Computed values

When NaAlSe2O8 [C2/m] is calculated with r²SCAN, the electron effective mass is 0.56 mₑ.
When K3HF2 [Immm, No. 71] is calculated with HSE, the electron effective mass is 0.99 mₑ.